Computed values

formula, symmetry, system, functional, remark, result
Q³ α-cristobalite SiO2(101) surface (4.9 SiOH nm⁻²), -, "band of the Si-O stretch of OH bonded to Hf and Si (one mode per cell) at the reacting site after the step Hf-O-H* + SiCl4 → Hf-O-SiCl3* + HCl (earlier: HfCl4 binds at O-H and loses Cl as HCl, then H2O replaces the grafted group's Cl with OH, releasing HCl (three times)), in-plane cell area of 1.6 nm²", rev-vdW-DF2, not checked against measurements; the product may have lower forms, "infrared intensity (per cell, field normal to the surface) 51 km/mol"
Au, "Fm-3m, no. 225", "free-standing (111) slab, 0.71 nm thick,, slab of 3 atomic layers, ordered H adlayer (6.8 atoms/nm²) on the top surface, 300 K, transport along [10-1]", r2SCAN, not checked against measurements; the adsorbed layer is unstable against desorbing as molecules, ballistic conductance per width 6.22 G₀/nm; ballistic conductance per cross-sectional area 0.675 ×10¹⁵ S/m²; ratio to the bulk's ballistic conductance per area 0.748; ratio to the bulk's conductivity (at the same constant relaxation time) 0.574; ratio to the clean film's ballistic conductance (along the same crystal direction) 0.698
Co(CO)4(ads) → Co(CO)3(ads) + CO(ads) on the Si-terminated (111) surface of CoSi2 at a N(CH3)2 precoverage of 2.7 nm⁻², -, in-plane cell area 1.12 nm², r²SCAN+rVV10//rev-vdW-DF2, the same calculation in rev-vdW-DF2 missed its lab check on clean surfaces' barriers, activation barrier from the adsorbed reactant 0.37 eV; energy of the transition state relative to the gas-phase reactant -1.75 eV
gaseous SiHClBr, -, name: bromochlorosilyl radical, binary-encounter-Bethe (BEB) theory on G0W0 levels//ωB97X-D3(BJ), not checked against measurements, total electron-impact ionization cross section at 10 eV 0.111 Å²; total electron-impact ionization cross section at 12 eV 0.487 Å²; total electron-impact ionization cross section at 15 eV 2.14 Å²; total electron-impact ionization cross section at 20 eV 5.08 Å²; total electron-impact ionization cross section at 30 eV 8.72 Å²; total electron-impact ionization cross section at 50 eV 11.1 Å²
"Si- and Sn-codoped o-HfO2 (Pca2₁), Si at 3.12% and Sn at 3.12% of the cation sublattice", -, "zero stress, one Hf30SiSnO64 SQS supercell, coherent switching, oxygen moving across the cation planes, Pbcm pathway", LDA, the same calculation in r2SCAN+rVV10 missed its lab check; real films switch at far lower fields, intrinsic coercive field from the path's steepest slope (forward) 21.0 MV/cm; intrinsic coercive field from the path's steepest slope (backward) 20.6 MV/cm
amorphous In-Ga-O with In:Ga = 3:1, -, "O atom (bonded to 4 In; 3.72 Å from the defect) at interstitial H (charge +1; as a hydroxyl; nearest metals In at 2.4 Å, In at 2.6 Å, Ga at 2.8 Å, In at 2.8 Å and In at 3.0 Å)", r2SCAN, "not checked against measurements; a learned potential made the glass; includes a lasting rearrangement of the glass; without the cell's charged background, about 0.2 eV higher per unit of positive charge; with the core hole its sign may differ", initial-state O 1s binding-energy shift (relative to its element's mean in the defect-free film) 0.57 eV; initial-state O 1s binding-energy shift (relative to the same atom without the defect) 0.11 eV
amorphous-phase InGaZnO4, -, "reaction Zn-O + CH3OH → Zn-OCH3 + H-O of one molecule with one Zn-O bond, for cleavage of one typical 1.95 Å bond between the Zn under attack (bound to 4 O) and the departing O (bound to 2 Zn and 2 In, at 93°, 93° and 127° to that bond)", PBE0-D3(BJ) on r²SCAN+rVV10 geometries, a learned potential made the glass; the molecule falls apart with no barrier; the attacked bond doesn't fully break, theoretical gap of the cell at Γ (in the product) 3.27 eV
conversion of adsorbed Ir(chd) into adsorbed Ir(cyclo[CH2CHCHCHCHCH]) plus adsorbed H on iridium (100), -, "chd: 1,3-cyclohexadiene", harmonic transition-state theory on r²SCAN+rVV10//rev-vdW-DF2, the same calculation in rev-vdW-DF2 missed its lab check on barriers, "log10 of the forward rate constant in s⁻¹ (200 °C) 9.7; log10 of the forward rate constant in s⁻¹ (300 °C) 10.0; log10 of the forward rate constant in s⁻¹ (400 °C) 10.2; log10 of the backward rate constant in s⁻¹ (300 °C, per site at unit coverages) 4.6"
SiF4 on the Si-terminated IrSi(011) surface (axes b < a < c) with a precoverage of 10.2 F per nm², -, in-plane cell area 1.57 nm², rev-vdW-DF2, the surface itself rearranges; the layer rearranges into a lower form than its reference; the layer has a lower arrangement that the search missed; the search may have missed a lower arrangement of the layer; may include a further rebuilding of the surface, net Bader charge on the adsorbate 0.00 e; work function change on adsorption 0.00 eV; highest harmonic wavenumber of the adsorbate 987 cm-1
"β-Si3N4(10-10) (4.5 NH2/nm², 4.5 NH/nm²)", -, "Cl atom (bonded to B; accepting 2 H bonds from N; one of 3 alike) of intact adsorbed BCl3, θ = 0.76 nm⁻²", r²SCAN ΔSCF on r²SCAN+rVV10 geometries, not checked against measurements, core-level Cl 2p3/2 binding-energy shift (relative to Cl bonded to B in gaseous BCl3) -3.25 eV; initial-state part of the Cl 2p3/2 shift (relative to Cl bonded to B in gaseous BCl3) -1.96 eV; final-state (screening) part of the Cl 2p3/2 shift (relative to Cl bonded to B in gaseous BCl3) -1.29 eV
4H-SiC, -, "nearest-neighbor B_Si–Cl_C pair, 4H polytype, charge -1, C1 symmetry, atom: the defect's B, with 3 C as neighbours", RPBE at r²SCAN's lattice, -, "single-atom (Einstein) wavenumber (stiffest axis, with all other atoms held) 748 cm-1"
"aqueous conversion of [MoO3(C7H4O3)(H2O)]²⁻ (octahedral, singlet, ligand bound by 1 carboxyl O and 1 phenolic O) to [MoO3(C7H4O3)]²⁻ (trigonal bipyramidal, singlet, ligand bound by 1 carboxyl O and 1 phenolic O)", -, "balanced by liquid water; ligand, in any protonation state: salicylate", ωB97M-V/SMD//B3LYP-D4 with 12 explicit outer waters and a learned potential's vibrations, not checked against measurements; unsure by about 10 kJ/mol, standard Gibbs energy change at 25 °C 21.0 kJ/mol
CaF2, Fm-3m, Co on Ca's site, DD-RSH-CAM, this charge state isn't settled, "distance from the Co atom to its nearest neighbour, F (charge +3) 1.77 Å; displacement of the Co atom from the lattice site (charge +3) 0.40 Å; distance from the Co atom to its nearest neighbour, F (charge +2) 1.78 Å; displacement of the Co atom from the lattice site (charge +2) 0.54 Å; distance from the Co atom to its nearest neighbour, F (charge +1) 1.84 Å; displacement of the Co atom from the lattice site (charge +1) 0.20 Å"
Langmuir–Hinshelwood reaction between N2H4* and I* giving NH2NH* and HI* on Mo/N-terminated beta-Mo2N(001), -, -, optB88-vdW//rev-vdW-DF2, not checked against measurements, reaction energy (each species adsorbed separately) 1.67 eV
VN, "P-6m2, no. 187", "Mg diffusion by exchange with a vacancy, replacing vanadium, with a vanadium-site vacancy as its partner", r2SCAN, a structure wasn't relaxed in its final electronic state, Bader charge of Mg (at the transition state) 1.70 e; magnetic moment of Mg (at the transition state) 0.05 μB; relaxation volume (at the transition state) 3.7 Å³; shortest Mg-N distance (at the transition state) 2.08 Å; shortest Mg-V distance (at the transition state) 2.63 Å
hydroxylated hexagonal La2O3(0001) surface at a coverage of 10.0 OH nm⁻², -, "F atom (bonded to 3 La of the surface) of reacted ClF3 (split into ClF2 (on La) and F (on La)), θ = 0.83 nm⁻²", HSE06 ΔSCF on r²SCAN+rVV10 geometries, "its lab check passed, but had no case like this; one of several forms of this termination; the surface is metastable, as it has a lower form; other products may be lower; a little less sure, as it converged slowly", "core-level F 1s binding energy (from the vacuum level of the adsorbate-free surface, calibrated to one measured line) 687.40 eV"
monoclinic ZrO2, -, "nearest-neighbor Mg_Zr–Nb_Zr pair, charge -2, spin 1/2, about C1 symmetry, nucleus: O with 3 Zr at 2.13 to 2.27 Å and 1 Nb at 2.19 Å, 2.19 Å from the atom with the most spin", DD-PBE0 on HSE06 geometries, -, isotropic ¹⁷O hyperfine coupling a 0.77 MHz; axial ¹⁷O hyperfine coupling b (A∥ = a + 2b) -3.04 MHz; net spin on the atom (in its Voronoi cell) 0.029 electrons
wurtzite AlN, "P6_3mc, no. 186", "nearest-neighbor Ge_Al–Ge_Al pair, charge +1, spin 1/2, about Cs symmetry, nucleus: Ge with 4 N at 1.82 to 1.89 Å, part of the defect, 3.22 Å from the atom with the most spin", DD-PBE0 on HSE06 geometries, "this charge is never the stable one; rough, as it's sensitive to the k-mesh; the isotropic part lacks core polarization", isotropic ⁷³Ge hyperfine coupling a -3.14 MHz; axial ⁷³Ge hyperfine coupling b (A∥ = a + 2b) -1.29 MHz
h-BN, P63/mmc, "Be on B's site next to Si on B's site, at the measured lattice, charge +1, spin 1/2, about C1 symmetry, nucleus: Be with 3 N at 1.55 to 1.58 Å, part of the defect, 1.58 Å from the atom with the most spin", HSE06, -, principal ⁹Be hyperfine value (smallest in size) 1.79 MHz; principal ⁹Be hyperfine value (middle in size) 4.76 MHz; principal ⁹Be hyperfine value (largest in size) 4.94 MHz
"S-substituted GaAlAs2 (P-4m2, 1.56% of As atoms replaced, dopant density 3.4×10²⁰ cm⁻³)", -, "atomically ordered alloy, neutral dopants on a regular lattice, r2SCAN cell of the dopant-free crystal, SOC off", LAK on r²SCAN geometries, the same calculation in HSE06 missed its lab check; the sampled k-points may miss some valleys, Fermi level above the valence band edge 2.083 eV; rise of the absorption edge 0.141 eV; optical effective mass of the electrons 0.315 m_e; unscreened plasma energy 1.22 eV
ZB GaAs, -, "nearest-neighbor Si_Ga–V_Ga pair, charge 0, spin 1, about C1 symmetry, nucleus: Si with 4 As at 2.36 to 2.40 Å, part of the defect, 6.11 Å from the atom with the most spin", r²SCAN on HSE06 geometries, the ground state is unsure, net spin on the atom (in its Voronoi cell) 0.009 electrons
"single-layer AlInSe2Te with the α-In2Se3 structure, layer sequence Se–Al–Te–In–Se from the bottom", -, relaxation started from the polar configuration with the tetrahedral metal site below the octahedral one, LDA, "not checked against measurements; rough, as the gap is nearly or fully closed; the polar form is unstable; another form is lower than the polar one", valence band maximum relative to the vacuum above -5.458 eV; conduction band minimum relative to the vacuum above -5.458 eV
Zn2SnO4 (P4122) with 12.5% of the Sn sites occupied by Mo (1.5×10²¹ cm⁻³), -, "non-SOC calculation, ordered array of neutral impurities, host at its undoped r2SCAN lattice constants", TASK on r²SCAN geometries, not checked against measurements, magnetic moment per dopant 2 μB; magnetic moment on Mo 1.80 μB; magnetic moment on Mo's neighbors -0.04 μB
aqueous [Ir(C5H7O2)(H2O)4]²⁺, -, "octahedral, singlet, ligand bound by 2 carbonyl O; ligand, in any protonation state: acetylacetonate", B3LYP-D4/C-PCM with no outer waters, -, O-H bond length of the most positive H 0.975 Å; zero-point energy 570.2 kJ/mol; coordination number of Ir 6
ordered Mg0.5Zn0.5O, "Pmc2_1, no. 26", "Er_Mg, alloy with an ordered atomic arrangement", HSE06 + a hydrogenic model with r²SCAN's band mass, the host's gap may be too narrow; this method missed its lab check; 4f levels left out, transition level above valence band (+1/0) 3.78 eV; transition level below conduction band (+1/0) 0.08 eV
Al in place of one N atom in the top plane of the TiN(100) surface, -, Al relaxes off the site, rev-vdW-DF2, -, height of Al above the clean surface's top atoms 1.45 Å; displacement of Al from the lattice site 1.45 Å; distance from Al to the nearest Ti 2.72 Å; Bader charge of Al -0.55 e; largest displacement of a host atom 0.14 Å
reaction 2 MoCp2Cl2(g) + 10 N2H4(g) → Mo(s) + MoCl4(g) + 20 HCN(g) + 20 H2(g), -, -, rev-vdW-DF2, "this method missed its lab check, putting depositions too far uphill", electronic reaction energy 23.19 eV; reaction free energy with each gas at 1 bar (200 °C) -2.71 eV; reaction free energy with each gas at 1 bar (300 °C) -6.89 eV; reaction free energy with each gas at 1 bar (400 °C) -11.14 eV
Al(111) clean surface, -, "reaction NH2* → NH* + H* (ligand's decomposition on a metal; following NH3 → NH2* + H), A = 1.10 nm² per surface cell", transition-state theory on rev-vdW-DF2//r²SCAN+rVV10, not checked against measurements, log10 of the rate constant of crossing the barrier in s⁻¹ (100 °C) -0.4; log10 of the rate constant of crossing the barrier in s⁻¹ (200 °C) 2.4; log10 of the rate constant of crossing the barrier in s⁻¹ (300 °C) 4.3; log10 of the rate constant of crossing the barrier in s⁻¹ (400 °C) 5.6
an extra Ni atom in amorphous GeSe, -, mean over cells' lowest sites, r2SCAN, not checked against measurements; a learned potential made the glass; charge or spin leaves the guest in some cells; inside a band, transition level above valence band (+3/+2) -0.22 eV
near-interface Ge dangling bond with three Ge back-bonds at GeO2/Ge(001), -, "1.5 Å into the Ge from interface 2, total charge 0, reaction: Ge-H + HF → Ge-F + H2", r²SCAN+rVV10 + transition-state theory with a kT/h prefactor, one path at one site in one model; not checked against measurements, log10 of the zero-point-corrected reverse rate per second (at 125 °C) -7.4; log10 of the zero-point-corrected reverse rate per second (at 400 °C) 1.1
gas-phase protolysis Ti(N(CH3)2)3Cp + CH3OH → Ti(N(CH3)2)3(CH3O) + CpH, -, -, PBE0-D3(BJ)//ωB97X-D3(BJ), "the same calculation in ωB97M-V missed its lab check on activation energies; part of the path wasn't followed, so the barrier may be higher", "activation enthalpy at 298 K (from separated reactants, singlet path) 52.6 kJ/mol"
a-Al2O3 functionalized with OH at 7.2 groups/nm², -, "surface Al atom (bonded to 4 O, and to O of the adsorbate; 1.1 Å below the adsorbate-free surface's top heavy atom) beside intact adsorbed Hf(MeCp)2Me(OMe), θ = 0.45 nm⁻²", r²SCAN on r²SCAN+rVV10 geometries, "one small patch, and a learned potential made the glass; the surface is metastable, as it has a lower form; a bond of the surface opens", "Bader charge of Al (ground state) 2.51 e; Bader charge of Al (with the core hole, counting its charge) 2.96 e"